DFT results

Q: What does r2SCAN meta-GGA give for TaMg2B4 in P6/mmm?
A: The crystal density is 5.72 g cm⁻³, the cohesive energy (E_coh) is 5.52 eV per atom and the Fermi-level density of states is 0.285 per eV per atom.

Task: estimate the a study of an altermagnet's splitting in HSE06 (with r2SCAN+U's k-mesh correction) result for Co4ZnO5 in I-4 (remark: from a coarse k-mesh).
Answer: mean altermagnetic spin-splitting energy calculated with the HSE06 hybrid functional 0.022 eV

Task: estimate the HSE06 hybrid DFT result for cubic perovskite CaCsCl3 in Pm-3m.
Answer: total magnetic moment per atom 0.0 μ_B/atom

Q: What does r2SCAN meta-GGA give for Rb2LiAlF6 in P-3m1?
A: The crystal density is 3.62 g cm⁻³, the energy relative to competing phases is 24 meV atom⁻¹ and the cohesive energy (E_coh) is 4.63 eV per atom.